Computed values

| compound | symmetry | system | theory | remark | result | experiment |
|---|---|---|---|---|---|---|
| vanadium digermanide | P6₂22, no. 180 | - | optB88-vdW | - | density of states N(E) averaged over approximately EF ± 0.2 eV 0.628 states/eV per atom | - |
| PuIn2 | Fd-3m | - | PBEsol+SOC | - | density of states N(E) averaged over approximately EF ± 0.2 eV 2.421 states/eV per atom; maximum spin magnetic moment on a single atom 5.084 μ_B; maximum magnitude of the site-projected orbital moment 2.515 μ_B | - |
| LaCuO3 | R-3c | -0.5% biaxial strain in the (0001) plane | vdW-DF-cx | - | density of states N(E) averaged over approximately EF ± 0.2 eV 0.279 states/eV per atom; E(ε) − E(0) 0.420 meV/atom; average in-plane stress (tensile positive) -1.273 GPa | - |
| ordered Sr₀.₅Ca₀.₅MgZnGe₂ | C222, no. 21 | -1% uniaxial strain along [001] | r²SCAN | doubtful | density of states N(E) averaged over approximately EF ± 0.2 eV 0.259 states/eV per atom | - |
| Mn₃B₄ | Immm, no. 71 | +2% biaxial strain in the (010) plane | r²SCAN | - | density of states N(E) averaged over approximately EF ± 0.2 eV 0.289 states/eV per atom; spin polarisation in the vicinity of the Fermi level -0.02 %; maximum spin magnetic moment on a single atom 2.522 μ_B | unstrained Mn3B4 (Immm): ordered moment 2.92 μB (powder, for Mn, Mn at 2(c) site, neutron diffraction) |
| CrMn₂Co | Fm3̄m, no. 225 | +2.4% biaxial strain in the (110) plane | r²SCAN | - | density of states N(E) averaged over approximately EF ± 0.2 eV 1.140 states/eV per atom; Fermi velocity averaged over the Fermi surface 1.830 10⁵ m/s; spin polarisation in the vicinity of the Fermi level 59.74 %; maximum spin magnetic moment on a single atom 3.421 μ_B; orbital moment of the most magnetic element 0.011 μ_B; E(ε) − E(0) 2.420 meV/atom | - |
| Ca₂CoZn₂ | Immm, no. 71 | on the lattice of Ca2PdZn2 | r²SCAN | - | density of states N(E) averaged over approximately EF ± 0.2 eV 0.580 states/eV per atom; spin polarisation in the vicinity of the Fermi level -10.14 %; maximum spin magnetic moment on a single atom 1.595 μ_B | - |
| Fe₅Ga | C2/m, no. 12 | no spin | HSEsol | - | density of states N(E) averaged over approximately EF ± 0.2 eV 0.683 states/eV per atom | - |
| CuSn₃ | Pm3̄m, no. 221 | on the lattice of CuIn3 | GGA-PBEsol | doubtful | density of states N(E) averaged over approximately EF ± 0.2 eV 0.312 states/eV per atom; Fermi velocity averaged over the Fermi surface 10.22 10⁵ m/s | - |
| CrCo₂ | Cmcm, no. 63 | +1% biaxial strain in the (001) plane | optB86b-vdW | - | density of states N(E) averaged over approximately EF ± 0.2 eV 1.160 states/eV per atom | - |
| VZr₂S₃Se₃ | R3, no. 146 | - | r2SCAN+rVV10 | - | density of states N(E) averaged over approximately EF ± 0.2 eV 0.514 states/eV per atom; spin polarisation in the vicinity of the Fermi level 87.59 %; maximum spin magnetic moment on a single atom 1.371 μ_B | - |
| Ta₂Mo₅ | R3̄m, no. 166 | - | GGA-PBEsol | - | density of states N(E) averaged over approximately EF ± 0.2 eV 0.464 states/eV per atom | - |
| Ru₅CoPd₃Pt | Pmm2, no. 25 | - | r²SCAN | doubtful | density of states N(E) averaged over approximately EF ± 0.2 eV 1.230 states/eV per atom; spin polarisation in the vicinity of the Fermi level 3.08 %; maximum spin magnetic moment on a single atom 1.910 μ_B | - |
| Sn3Ge | I-42d | - | GGA-PBEsol | - | density of states N(E) averaged over approximately EF ± 0.2 eV 0.507 states/eV per atom | - |
| ScHfIn | P4/nmm | - | GGA-PBEsol | - | density of states N(E) averaged over approximately EF ± 0.2 eV 0.830 states/eV per atom | - |
| CrCo2Sn | Fm-3m | on the lattice of CrRh2Sn | GGA-PBEsol | - | density of states N(E) averaged over approximately EF ± 0.2 eV 0.830 states/eV per atom; Fermi velocity averaged over the Fermi surface 1.762 10⁵ m/s; spin polarisation in the vicinity of the Fermi level 76.38 %; maximum spin magnetic moment on a single atom 2.493 μ_B | - |
| Si₅C₃ | P4̄m2, no. 115 | at 6 GPa | TPSS | doubtful | density of states N(E) averaged over approximately EF ± 0.2 eV 0.243 states/eV per atom | - |
| CaNiSi₃ | Cmmm, no. 65 | - | optB86b-vdW | - | density of states N(E) averaged over approximately EF ± 0.2 eV 0.323 states/eV per atom | - |
| LaRuPbSi | P2₁/m, no. 11 | +2% uniaxial strain along [010], other dimensions held | r2SCAN+SOC | - | density of states N(E) averaged over approximately EF ± 0.2 eV 0.383 states/eV per atom | - |
| Ca₂Pd₂Zn | Immm, no. 71 | - | HSE06 | - | density of states N(E) averaged over approximately EF ± 0.2 eV 0.321 states/eV per atom | - |
| Hf₃S₄SeTe | P3m1, no. 156 | - | LAK | - | density of states N(E) averaged over approximately EF ± 0.2 eV 0.189 states/eV per atom | - |
| Ba4Al | I4/m | on the lattice of Ba4Ga | r²SCAN | - | density of states N(E) averaged over approximately EF ± 0.2 eV 0.853 states/eV per atom; Hill shear modulus 6.68 GPa; VRH Young's modulus 16.83 GPa; c11 15.64 GPa; c12 9.79 GPa; c13 6.57 GPa | - |
| Ru₂HfVN₄ | R3m, no. 160 | - | WC | - | density of states N(E) averaged over approximately EF ± 0.2 eV 0.409 states/eV per atom; spin polarisation in the vicinity of the Fermi level 87.28 %; maximum spin magnetic moment on a single atom 1.010 μ_B | - |
| TaRhCoZn | F4̄3m, no. 216 | +2.4% biaxial strain in the (110) plane | TM | - | density of states N(E) averaged over approximately EF ± 0.2 eV 0.410 states/eV per atom; Fermi velocity averaged over the Fermi surface 2.863 10⁵ m/s; spin polarisation in the vicinity of the Fermi level 88.48 %; maximum spin magnetic moment on a single atom 0.975 μ_B | - |